Relaxed structures from a DFT study of In on P's site near the interface of Al2O3 on In-terminated InP(001)

They can include metastable forms and reference structures, such as a clean host or a free molecule. Learned potentials proposed many of the starting structures, and made any amorphous part.

A periodic cell (Al58H2In56O98P48), relaxed in r2SCAN:
262
Lattice="11.8136 0 0 0 11.8136 0 0.3338 0.4991 31.6408" pbc="T T T"
In 6.423 5.568 0.025
O 7.372 10.632 0.052
In 5.729 0.251 0.246
In 11.565 6.18 0.201
In 0.23 11.77 0.177
In 2.668 2.966 0.278
In 8.997 3.022 0.263
In 8.651 9.095 0.609
In 2.887 9.121 0.982
P 4.423 4.552 1.429
P 7.367 1.67 1.659
P 10.275 4.617 1.763
P 1.36 7.389 1.817
P 7.206 7.354 1.754
P 10.379 10.57 1.776
P 1.35 1.529 1.874
P 4.511 10.64 2.022
In 5.857 3.157 3.095
In 3.021 5.968 3.134
In 8.853 0.205 3.173
In 11.735 3.119 3.235
In 11.742 9.02 3.247
In 8.775 6.041 3.255
In 5.891 8.939 3.302
In 2.894 0.206 3.399
P 4.459 1.711 4.716
P 10.269 1.664 4.739
P 1.501 4.559 4.662
P 7.296 4.564 4.712
P 4.361 7.49 4.722
P 10.291 7.517 4.712
P 7.416 10.485 4.675
P 1.423 10.461 4.77
In 5.922 0.16 6.146
In 11.833 6.059 6.143
In 11.769 0.18 6.191
In 2.958 3.136 6.203
In 8.8 3.129 6.203
In 5.882 6.067 6.202
In 2.922 9.002 6.211
In 8.864 9.035 6.193
P 10.331 4.606 7.642
P 4.428 10.509 7.643
P 7.361 1.631 7.687
P 1.468 1.65 7.659
P 4.415 4.608 7.698
P 1.451 7.535 7.684
P 7.369 7.565 7.662
P 10.321 10.511 7.687
In 2.958 0.18 9.129
In 11.809 3.136 9.132
In 8.877 6.104 9.123
In 11.805 9.039 9.148
In 5.903 9.05 9.14
In 8.861 0.18 9.162
In 5.906 3.137 9.155
In 2.949 6.088 9.159
P 4.423 1.667 10.625
P 10.353 1.658 10.634
P 1.452 4.635 10.627
P 7.402 4.636 10.611
P 4.446 7.554 10.629
P 10.346 7.56 10.64
P 1.463 10.533 10.617
P 7.384 10.516 10.634
In 5.946 0.231 12.093
In 2.948 3.171 12.073
In 8.901 3.183 12.08
In 5.955 6.112 12.123
In 11.822 6.104 12.146
In 2.934 9.03 12.052
In 8.869 9.041 12.101
In 11.823 12.003 12.139
P 4.432 10.512 13.47
P 1.467 1.746 13.578
P 7.431 1.737 13.558
P 4.448 4.622 13.565
P 10.363 4.613 13.633
P 1.484 7.61 13.617
P 7.461 7.554 13.636
P 10.312 10.518 13.606
In 3.009 12.041 14.9
In 2.984 6.099 15.034
In 5.971 9.153 14.96
In 8.898 0.28 15.059
In 5.918 3.159 15.059
In 11.744 9.014 15.111
In 11.825 3.17 15.168
In 8.921 6.052 15.168
P 4.617 1.454 16.443
P 4.591 7.571 16.434
P 1.386 10.727 16.367
P 7.267 10.75 16.466
P 7.393 4.562 16.641
P 1.547 4.686 16.585
P 10.391 1.628 16.656
P 10.465 7.434 16.738
In 2.954 9.112 17.439
In 3.04 2.933 17.649
In 8.811 9.12 17.558
In 6.312 6.446 17.964
In 0.326 0.43 18.187
In 8.833 2.989 18.153
In 6.039 0.348 18.45
In 0.44 6.166 18.436
O 1.476 7.945 18.364
O 7.282 8.118 18.623
O 1.503 2.031 18.788
O 7.775 1.398 19.14
O 4.432 3.323 19.147
H 9.618 4.071 19.254
O 2.652 10.152 19.296
O 8.609 10.244 19.379
O 4.299 0.688 19.746
O 3.396 6.016 19.66
Al 1.286 8.997 19.745
O 5.61 10.251 19.818
O 0.701 4.618 19.902
Al 7.12 9.309 19.938
Al 4.596 4.828 19.989
O 6.08 5.823 19.975
O 11.39 9.353 19.997
O 11.528 11.796 20.116
Al 1.105 2.933 20.238
Al 10.082 10.674 20.34
Al 3.949 10.851 20.309
O 11.712 6.971 20.643
Al 4.358 2.239 20.733
Al 7.95 1.423 20.95
O 11.387 2.488 20.997
O 6.236 2.179 21.116
Al 3.083 6.829 21.132
O 2.248 8.341 21.098
O 2.581 2.956 21.228
O 9.511 0.469 21.345
Al 0.444 5.519 21.388
O 7.146 8.253 21.412
Al 6.192 6.727 21.538
Al 10.941 8.359 21.515
O 4.749 4.027 21.579
O 9.548 9.582 21.649
O 8.514 3.078 21.68
Al 11.346 0.822 21.804
O 3.154 10.669 21.975
Al 10.239 3.281 22.125
Al 6.679 3.688 22.105
O 2.108 5.671 22.124
O 4.533 6.949 22.141
O 7.285 11.958 22.135
O 4.252 1.188 22.328
O 10.923 4.906 22.391
O 1.211 0.927 22.539
O 6.925 5.453 22.547
Al 3.057 4.097 22.593
Al 2.137 9.28 22.617
O 9.837 7.405 22.656
Al 8.446 8.593 22.717
O 0.321 9.085 22.686
Al 5.933 1.095 22.783
Al 8.922 11.525 23.027
Al 2.826 12.158 22.983
O 10.814 11.493 23.237
O 10.94 2.317 23.442
O 6.484 2.7 23.56
Al 10.269 6.035 23.644
O 1.587 3.753 23.767
O 4.141 4.8 23.849
O 2.866 8.14 23.789
O 8.509 9.996 23.909
Al 1.002 2.063 23.951
Al 3.796 6.606 23.95
Al 11.754 10.253 23.991
O 7.583 7.712 24.069
O 8.772 1.126 24.179
Al 7.316 5.995 24.221
O 1.775 10.382 24.227
O 8.964 5.176 24.435
O 6.087 0.462 24.54
O 2.753 1.301 24.507
O 11.728 6.387 24.595
Al 7.267 1.766 24.809
Al 1.171 5.115 24.888
O 5.243 6.837 24.937
Al 10.256 1.642 25.099
Al 2.4 9.033 25.25
Al 8.164 8.962 25.35
O 12.038 1.429 25.407
Al 5.029 4.743 25.388
O 6.796 4.813 25.427
O 2.617 5.959 25.399
O 10.989 9.578 25.425
O 6.341 9.595 25.641
O 9.453 7.58 25.789
Al 8.511 4.125 25.908
Al 11.386 7.79 25.89
Al 3.641 1.533 26.015
O 10.195 3.319 25.98
Al 5.992 11.284 25.99
O 4.573 3.104 26.104
Al 5.401 8.178 26.107
O 7.775 2.511 26.277
O 1.263 8.353 26.379
O 3.739 8.844 26.358
O 9.719 0.46 26.506
O 1.024 4.327 26.482
O 4.501 11.927 26.688
Al 10.29 10.519 26.919
Al 0.712 1.019 27.013
O 8.625 9.703 26.963
Al 2.64 5.163 27.137
O 4.541 5.443 27.068
O 11.161 6.545 27.208
O 12.069 11.204 27.249
O 2.343 1.566 27.267
Al 11.392 3.624 27.27
Al 9.402 6.617 27.261
O 6.626 7.537 27.313
O 6.86 12.098 27.325
O 8.712 5.022 27.455
Al 8.386 1.215 27.58
Al 2.634 8.184 27.768
Al 4.832 3.751 27.862
O 11.518 2.029 28.081
O 2.009 6.504 28.123
Al 5.619 6.382 28.315
Al 7.838 8.789 28.347
Al 5.309 0.509 28.437
O 3.092 3.897 28.361
O 10.886 9.399 28.428
O 4.263 7.727 28.515
O 4.845 2.196 28.606
O 6.248 4.638 28.617
Al 0.36 6.159 28.567
O 8.779 2.63 28.742
O 8.962 7.412 28.721
O 2.017 9.602 28.847
Al 0.41 10.434 28.804
Al 3.039 2.029 28.878
Al 7.973 4.196 28.916
O 11.694 4.47 28.851
O 6.438 9.733 28.982
O 9.046 12.032 29.045
O 3.63 12.032 29.255
Al 10.429 1.316 29.386
Al 10.176 8.339 29.738
Al 5.269 8.616 29.671
O 11.646 7.157 29.83
O 8.708 9.497 29.901
Al 7.736 11.04 29.907
O 11.69 11.801 29.873
O 6.35 12.206 29.868
O 6.105 7.067 29.99
Al 3.022 10.595 29.959
O 1.897 2.347 30.217
Al 0.529 3.511 30.226
O 8.139 4.74 30.631
O 4.193 9.487 30.703
O 10.886 2.487 30.753
O 1.23 4.716 31.303
O 2.047 10.867 31.391
O 10.381 8.255 31.522
H 4.563 2.133 31.618

A periodic cell (Al116H4In113O196P95, charge +4), relaxed in HSE06:
524
Lattice="11.8136 11.8136 0 -11.8136 11.8136 0 0.3338 0.4991 31.6408" pbc="T T T"
In -11.274 11.977 0.033
In -2.833 3.044 0.142
In -0.302 6.257 0.143
O -3.978 10.786 0.148
O 7.84 10.92 0.118
In 2.73 3.352 0.205
In 5.942 12.008 0.35
In 2.979 14.483 0.345
In 0.26 11.441 0.365
In -5.836 11.705 0.495
In -0.456 15.242 0.53
In -3.064 9.055 0.835
In -8.861 9.108 1
In 8.881 9.401 0.98
In 3.016 8.966 1.097
P 4.497 4.798 1.547
P 4.514 16.293 1.46
P -4.473 13.545 1.631
P -1.525 4.628 1.685
P 7.415 7.482 1.716
P 7.46 13.543 1.713
P 1.557 1.721 1.802
P -4.606 7.331 1.774
P 1.357 7.342 1.872
P 10.672 10.843 1.903
P 1.475 13.17 1.872
P -1.366 10.486 2.015
P 4.643 10.557 2.019
P 1.362 19.275 1.954
P -7.298 10.58 2.144
In -5.963 15.094 3.079
In 3.126 17.664 3.122
In 0.006 3.186 3.188
In -2.956 12.061 3.169
In 5.962 14.987 3.174
In -2.982 6.013 3.259
In 3.052 6.046 3.285
In 8.974 12.149 3.273
In -5.862 8.88 3.404
In 0.051 8.932 3.422
In 6.032 8.979 3.405
In -8.861 12.182 3.414
In 0.146 14.696 3.426
In 0.029 21.046 3.411
In 3.063 11.912 3.471
In -3.179 18.203 3.593
P 1.543 4.579 4.711
P -4.357 10.502 4.683
P 7.538 10.552 4.724
P 4.532 13.52 4.74
P -7.247 13.598 4.734
P -4.427 16.384 4.727
P 1.545 16.377 4.671
P 4.351 19.269 4.729
P -1.42 1.781 4.784
P -4.445 4.589 4.76
P -1.5 7.473 4.771
P 4.468 7.554 4.788
P 1.533 10.444 4.843
P -1.535 13.454 4.777
P -1.383 19.435 4.803
P -10.231 10.589 4.853
In 3.015 3.165 6.241
In -5.893 6.068 6.24
In 0.064 6.052 6.221
In -2.91 9.035 6.221
In -5.832 11.999 6.178
In 0.022 11.961 6.248
In 6.002 12.002 6.216
In 3.024 14.925 6.246
In 0.09 17.878 6.228
In 0.037 0.269 6.255
In -2.93 3.178 6.272
In 5.94 6.088 6.276
In -8.808 9.032 6.269
In 3.027 9.021 6.326
In 8.929 9.119 6.308
In -2.927 14.977 6.281
P 1.55 1.698 7.714
P -1.426 4.63 7.718
P 4.479 4.622 7.725
P 1.513 7.543 7.714
P -4.418 7.582 7.673
P 7.44 7.59 7.694
P -7.31 10.535 7.671
P -1.453 10.503 7.701
P 4.514 10.546 7.702
P 10.417 10.575 7.731
P -4.388 13.465 7.698
P 1.509 13.47 7.675
P 7.436 13.479 7.718
P -1.415 16.443 7.689
P 4.454 16.423 7.712
P 1.521 19.375 7.705
In 0.055 3.159 9.199
In -2.908 6.129 9.165
In 3.006 6.101 9.203
In 0.041 9.041 9.183
In -5.857 9.063 9.183
In 5.965 9.065 9.201
In -8.797 12.007 9.171
In -2.9 12.001 9.19
In 3.005 12.009 9.176
In 8.918 12.027 9.216
In -5.849 14.959 9.191
In 0.055 14.951 9.185
In 5.955 14.962 9.191
In -2.885 17.94 9.18
In 3.004 17.909 9.196
In 0.052 20.874 9.193
P -4.378 10.53 10.647
P 1.502 10.545 10.627
P -7.334 13.494 10.64
P -1.418 13.478 10.646
P 4.464 13.5 10.641
P -4.363 16.46 10.627
P 1.502 16.461 10.643
P 7.435 16.466 10.629
P 4.491 19.381 10.644
P 1.52 22.362 10.638
P 1.515 4.653 10.658
P -1.43 7.577 10.654
P 4.498 7.567 10.651
P 7.444 10.534 10.658
P 10.407 13.492 10.668
P -1.414 19.396 10.658
In 2.998 3.174 12.104
In 2.969 9.037 12.071
In 8.912 9.05 12.134
In -2.905 9.05 12.126
In -5.826 12.047 12.113
In 5.979 12.05 12.11
In -2.876 14.997 12.102
In 2.986 14.99 12.104
In 8.931 15.008 12.104
In 2.974 20.847 12.079
In 0.048 6.118 12.163
In 5.995 6.114 12.151
In 0.047 12.007 12.161
In 11.869 12.01 12.168
In 0.051 17.927 12.168
In 5.987 17.932 12.151
P -7.345 10.521 13.474
P 4.46 10.523 13.47
P 1.51 1.75 13.589
P -1.414 4.625 13.627
P 4.493 4.623 13.578
P -4.32 7.561 13.638
P 1.518 7.617 13.62
P -1.464 10.527 13.61
P 10.354 10.528 13.611
P -4.352 13.553 13.561
P 1.495 13.564 13.587
P 7.454 13.558 13.559
P -1.418 16.436 13.626
P 4.479 16.441 13.576
P -4.319 19.372 13.642
P 1.518 19.428 13.625
In -8.77 12.039 14.914
In 3.032 12.038 14.909
In 3.01 6.094 15.036
In -5.822 9.149 14.963
In 5.982 9.148 14.959
In 3.004 17.905 15.044
In -0.042 9.015 15.113
In -2.901 12.08 15.058
In 8.91 12.084 15.051
In -5.859 14.968 15.073
In 5.941 14.97 15.067
In -0.041 20.831 15.117
In 0.035 3.175 15.162
In -2.853 6.059 15.164
In 0.023 14.988 15.168
In -2.855 17.868 15.171
P 4.603 7.567 16.427
P 1.408 10.726 16.366
P 7.263 10.758 16.447
P 4.628 13.274 16.446
P 4.609 19.378 16.424
P 1.41 22.545 16.363
P -4.54 10.754 16.459
P -7.161 13.264 16.45
P 1.575 4.672 16.577
P -1.424 13.449 16.636
P 10.397 13.449 16.624
P -4.381 16.375 16.634
P 7.426 16.38 16.618
P 1.554 16.495 16.582
P -1.318 7.436 16.724
P -1.324 19.255 16.723
In 2.961 9.096 17.438
In 2.97 20.915 17.422
In -3.004 9.099 17.524
In 8.798 9.103 17.513
In -8.754 14.731 17.655
In 3.025 14.732 17.652
In -5.491 6.423 17.945
In 6.315 6.419 17.951
In 0.321 0.447 18.145
In 0.314 12.248 18.146
In 8.825 14.783 18.13
In -2.991 14.773 18.16
O 1.485 19.758 18.334
In 0.481 6.146 18.426
O 1.483 7.934 18.353
In 6.026 12.151 18.443
In 0.469 17.976 18.437
In -5.769 12.15 18.462
O -4.527 8.097 18.586
O 7.274 8.103 18.574
O 1.498 2.032 18.766
O 1.475 13.839 18.782
O 7.735 13.222 19.124
O 4.401 15.13 19.15
O -4.067 13.211 19.17
O -7.386 15.118 19.162
H -2.218 4.015 19.268
O -9.127 10.134 19.275
O 2.667 10.126 19.29
O -3.205 10.22 19.34
O 8.605 10.223 19.326
H -2.224 15.815 19.303
O 3.346 5.972 19.667
Al 1.293 8.981 19.735
O 3.322 17.792 19.664
Al 1.303 20.816 19.709
O -6.184 10.257 19.792
O 5.614 10.255 19.788
O -7.494 12.493 19.769
O 4.298 12.491 19.752
O 0.667 4.599 19.896
Al -4.692 9.286 19.897
Al 7.113 9.29 19.886
O 0.638 16.4 19.895
O 6.027 17.635 19.946
Al 4.567 4.81 19.999
O -0.408 9.348 19.987
Al 4.549 16.637 19.986
O -5.772 17.626 19.954
O -0.4 21.163 19.967
O -0.324 11.791 20.064
O 11.507 11.79 20.059
Al 1.1 2.923 20.221
Al 1.076 14.732 20.237
Al -1.745 10.642 20.308
Al 10.077 10.652 20.285
Al -7.85 10.841 20.301
Al 3.949 10.839 20.302
O -0.105 6.954 20.619
O -0.117 18.76 20.598
Al 4.33 14.051 20.723
Al -7.456 14.038 20.753
Al 7.924 13.249 20.927
O -0.425 2.466 20.994
Al -3.882 13.239 20.98
Al 3.044 6.797 21.131
O 2.244 8.326 21.091
O 6.206 14.013 21.114
O -0.429 14.274 21.063
Al 3.031 18.617 21.129
O 2.237 20.145 21.068
O 2.568 2.927 21.216
O -5.588 13.995 21.163
O 2.554 14.754 21.213
O -2.319 12.263 21.346
O 9.489 12.273 21.297
Al 0.402 5.5 21.378
O -4.693 8.239 21.374
O 7.12 8.229 21.358
Al 0.39 17.312 21.37
Al -5.653 6.72 21.506
Al 6.162 6.707 21.515
Al -0.879 8.337 21.484
Al -0.869 20.157 21.464
O -2.27 9.548 21.601
O -7.094 15.827 21.592
O 4.703 15.846 21.583
O -2.268 21.358 21.571
Al -0.465 12.573 21.742
Al 11.347 12.601 21.742
O -3.309 14.874 21.73
O 8.491 14.887 21.675
O -8.663 10.664 21.957
O 3.135 10.665 21.973
Al -1.593 3.259 22.1
O 2.067 5.645 22.131
O 4.501 6.889 22.124
O 7.265 11.991 22.122
Al -5.143 15.492 22.136
Al 6.657 15.514 22.099
O 2.051 17.467 22.131
O 4.495 18.714 22.115
O -4.526 12.001 22.214
Al -1.588 15.075 22.171
O 4.222 13.015 22.334
O -0.94 4.892 22.38
O -7.566 12.995 22.374
O -0.93 16.716 22.4
O -10.609 12.725 22.539
O -4.927 17.257 22.549
O 6.872 17.276 22.543
Al 3.028 4.069 22.572
O -1.996 7.393 22.619
Al 8.439 8.573 22.631
Al 2.127 9.26 22.606
O 1.187 12.735 22.556
Al 3.031 15.898 22.566
O -1.981 19.21 22.611
O 0.315 20.875 22.649
Al 2.132 21.086 22.577
Al -3.377 8.587 22.67
O 0.305 9.063 22.665
Al 5.906 12.927 22.759
Al -5.894 12.919 22.852
Al 8.915 11.541 22.964
Al -2.884 11.557 23.041
Al -8.997 12.13 22.997
Al 2.81 12.153 22.976
O -0.99 11.501 23.216
O 10.809 11.484 23.167
O -0.893 2.341 23.444
Al -1.635 6.019 23.618
O -0.896 14.218 23.559
O -5.338 14.522 23.615
O 6.438 14.528 23.555
Al -1.616 17.853 23.632
O 1.571 3.725 23.742
O 1.589 15.544 23.749
O 2.879 19.953 23.74
O 2.859 8.103 23.762
O 8.496 9.998 23.803
Al 0.962 2.057 23.916
O 4.102 4.733 23.873
Al 3.776 6.549 23.936
O -3.29 10.006 23.861
Al 0.955 13.881 23.944
O 4.091 16.577 23.885
Al 3.819 18.413 23.927
Al -0.075 22.054 23.924
O -4.236 7.743 24.028
O 7.586 7.71 24.001
Al -0.083 10.225 23.956
O 8.777 12.937 24.132
Al -4.666 6.058 24.243
O 1.737 10.318 24.233
Al -4.641 17.842 24.236
O 1.75 22.17 24.188
O -3.012 12.935 24.252
O -2.954 5.236 24.459
O 6.08 12.293 24.538
O -2.916 17.02 24.468
O -0.174 6.367 24.585
O -9.056 13.011 24.562
O 2.739 13.015 24.551
O -0.149 18.194 24.595
O -5.703 12.301 24.663
Al 7.28 13.577 24.747
Al 1.116 5.115 24.817
O 5.284 6.844 24.82
Al -4.519 13.594 24.848
Al 1.158 16.958 24.788
O 5.295 18.722 24.831
Al 10.23 13.5 25.073
Al 2.34 8.946 25.222
Al 8.146 8.978 25.225
Al -1.564 13.523 25.173
Al 2.37 20.813 25.191
O 2.543 5.969 25.343
Al -3.667 8.989 25.288
O 2.556 17.875 25.328
O 0.202 1.487 25.396
O -0.855 9.591 25.411
Al 4.99 16.307 25.369
Al -6.811 16.35 25.365
O -5.07 16.598 25.44
O 6.708 16.592 25.403
O -0.862 21.409 25.364
O 6.32 9.583 25.518
O 0.226 13.315 25.462
O -5.465 9.614 25.632
O -2.392 19.436 25.732
O -2.426 7.636 25.791
Al -0.483 19.613 25.839
Al -3.381 4.158 25.89
Al -0.518 7.764 25.86
Al -3.329 15.995 25.923
O -1.689 3.35 25.983
Al -6.43 8.205 26.039
Al 5.352 8.194 25.965
Al 6.065 11.261 25.958
Al 3.676 13.16 26.033
Al -5.724 11.284 26.118
Al -8.137 13.197 26.059
O -7.223 14.773 26.14
O -1.628 15.185 26.13
O 7.748 14.326 26.211
O 4.509 14.763 26.171
O 3.676 8.725 26.338
O -8.116 8.817 26.324
O -3.994 14.352 26.317
O 1.209 20.188 26.342
O 0.978 4.302 26.409
O 1.186 8.316 26.376
O 1.075 16.161 26.397
O 9.696 12.319 26.465
O -2.074 12.342 26.616
O 4.559 11.77 26.707
O 8.535 9.762 26.826
Al 10.227 10.569 26.8
O -7.228 11.853 26.826
O -3.247 9.782 26.904
Al -1.561 10.529 26.871
Al 0.738 1.018 26.955
O 4.43 5.341 26.959
Al 0.746 12.788 26.998
Al 2.598 17.105 27.02
O 4.455 17.141 26.953
Al 2.553 5.091 27.075
Al -0.448 3.618 27.211
O -0.786 6.54 27.197
Al -2.552 6.66 27.246
O 6.465 7.548 27.238
O -0.762 18.399 27.226
Al -2.52 18.531 27.219
O 0.227 23.032 27.172
O -5.292 7.48 27.255
O 0.246 11.185 27.256
O 6.941 12.046 27.336
O -9.432 13.236 27.314
O 2.404 13.171 27.341
Al -0.295 15.445 27.259
O -3.267 5.076 27.446
O -4.863 12.115 27.504
Al 8.387 13.121 27.545
O -3.223 16.94 27.459
Al 2.554 8.056 27.707
Al -3.402 13.152 27.661
Al 2.578 20 27.693
Al 4.692 15.404 27.913
Al -7.082 15.487 27.872
O -0.276 2.03 28.025
O 1.891 6.412 28.073
Al 7.54 8.957 28.149
O -0.158 13.855 28.126
O 1.883 18.367 28.088
Al 5.448 6.383 28.21
Al 5.504 18.132 28.222
O 2.999 3.804 28.325
Al -4.148 8.907 28.261
O -1.044 21.318 28.339
O -1.017 9.447 28.408
O 2.968 15.882 28.404
Al 0.241 6.144 28.529
Al 5.466 11.886 28.476
O 4.126 19.403 28.481
O 4.096 7.56 28.554
O 5.938 9.809 28.568
Al -6.45 12.234 28.579
O 4.797 13.787 28.623
O 6.048 16.395 28.642
O -5.783 16.529 28.636
Al 0.248 18.053 28.574
O -3.045 19.382 28.61
O -3.002 7.509 28.678
O -5.693 9.691 28.731
Al 0.426 10.318 28.741
O -6.968 13.943 28.668
O 8.501 14.49 28.722
Al 0.377 22.252 28.701
O -0.176 4.449 28.801
O 0.163 16.291 28.833
O 1.951 21.379 28.841
O 1.959 9.432 28.88
Al 3.184 13.204 28.941
Al -8.786 13.767 28.931
O -3.528 14.604 28.928
Al 7.799 16.046 28.883
Al -4.075 16.277 28.878
O 9.224 12.163 29.023
O -2.569 12.336 29.21
O 3.777 11.606 29.316
O -8.136 11.973 29.406
Al 10.664 13.075 29.382
Al 5.149 8.572 29.543
Al -0.951 13.02 29.497
Al -6.665 8.532 29.567
Al 1.678 15.598 29.566
Al -1.959 20.421 29.56
Al -1.785 8.403 29.661
O 8.332 9.636 29.664
O -0.321 7.135 29.794
O -3.275 9.621 29.75
O -5.794 7.027 29.935
O 6.137 7.15 29.89
O 0.124 11.667 29.935
O -0.404 18.979 29.867
O -0.004 23.567 29.864
Al -8.822 10.511 29.966
Al -3.77 11.26 30.011
Al 8.055 11.31 30.012
O 6.46 12.067 29.975
Al 0.541 3.519 30.148
Al 2.979 10.287 30.06
O -5.358 12.116 30.068
O 2.199 13.994 30.134
O 1.724 2.184 30.153
O -3.759 4.773 30.605
O -3.789 16.665 30.614
O -0.921 2.507 30.703
O -7.699 9.345 30.707
O 4.16 9.217 30.795
H -7.547 14.949 30.821
O -1.089 14.149 30.888
In -3.162 14.636 31.022
O 1.247 4.761 31.186
O 1.687 16.296 31.184
O -1.406 20.753 31.233
O -1.448 8.419 31.418
O -9.787 10.751 31.425
O 2.134 10.691 31.526
In -5.097 6.103 31.606
H 4.753 13.842 31.624
In -5.099 18.023 31.615
In 0.27 19.673 31.61
